1. NH2/NH-terminated amorphous Si3N4 (4.3 NH2/nm², 4.3 NH/nm²), reaction [C5H7O2]* + HfCp(NMe2)3 → NMe2* + [C5H7O2]Hf(C5H5)(NMe2)2 (HfCp(NMe2)3 = (cyclopentadienyl)tris(dimethylamido)hafnium) at a full inhibitor layer of acetylacetone (enol) (bound by Hacac + NH2* → C5H7O2* + NH3; 3.4 per nm²), less one molecule per cell,, 1.16 nm² supercell, gas pressure 10 Pa: transition-state theory on optB88-vdW//r2SCAN+rVV10 (remark: not checked against measurements; from a constrained structure, not a true saddle; its edge-sharing tetrahedra may be unusually reactive; one patch of a glass that a learned potential made; the final products' energy is unknown; the slab has a lower form; with estimated vibrations) log10 of the net rate per site in s⁻¹, ignoring competing reactions (150 °C) -43.7, log10 of the net rate per site in s⁻¹, ignoring competing reactions (250 °C) -36.2, log10 of the net rate per site in s⁻¹, ignoring competing reactions (350 °C) -31.0
2. bare TiN(100) surface, reaction Ru(C6H6)(chd) → Ru(chd)* + C6H6* (Ru(C6H6)(chd) = (benzene)(1,3-cyclohexadiene)ruthenium) at a full inhibitor layer of acetylacetone (enol) (bound by Hacac → C5H7O2* + ½ H2; 3.4 per nm²), less one molecule per cell,, 1.78 nm² supercell, gas pressure 10 Pa: transition-state theory on r2SCAN+rVV10 (remark: not checked against measurements; a by-product's leaving isn't counted; from a constrained structure, not a true saddle; its electronic state is in doubt; the product can fall back, so it assumes a further step that takes 1 s; with estimated vibrations) log10 of the net rate per site in s⁻¹, ignoring competing reactions (150 °C) -16.6, log10 of the net rate per site in s⁻¹, ignoring competing reactions (250 °C) -15.9, log10 of the net rate per site in s⁻¹, ignoring competing reactions (350 °C) -15.3
3. methylated amorphous SiO2 (a model of SiOCH), with 2.8 Si-CH3 and 1.4 OH per nm², reaction O-H* + MoO2Cl2 → O-MoO2Cl* + HCl at a full inhibitor layer of trimethoxy(propyl)silane (bound by Si(nPr)(OMe)3 + H* → SiC5H13O2* + CH4O; 0.7 per nm²), 1.45 nm² cell, gas at 10 Pa: transition-state theory on rev-vdW-DF2//r2SCAN+rVV10 (remark: not checked against measurements; one patch of a glass that a learned potential made; the slab may have a lower form; with estimated vibrations) log10 of the net rate per site in s⁻¹, ignoring competing reactions (250 °C) -8.0, log10 of the net rate per site in s⁻¹, ignoring competing reactions (400 °C) -6.3, log10 of the net rate per site in s⁻¹, ignoring competing reactions (550 °C) -5.1
4. bare W(110), reaction Hf(NMe2)4 → C8H23HfN4* + H* (by C-H scission; Hf(NMe2)4 = tetrakis(dimethylamido)hafnium) at a full inhibitor layer of 1,2-ethanedithiol (bound by ethanedithiol → C2H4* + 2 S* + H2; 2.0 per nm²), less one molecule per cell,, 1.48 nm² cell, gas at 10 Pa: transition-state theory on optB88-vdW//r2SCAN+rVV10 (remark: not checked against measurements; assumes that the H is carried off; with estimated vibrations) log10 of the net rate per site in s⁻¹, ignoring competing reactions (150 °C) 4.1, log10 of the net rate per site in s⁻¹, ignoring competing reactions (250 °C) 4.0, log10 of the net rate per site in s⁻¹, ignoring competing reactions (350 °C) 3.1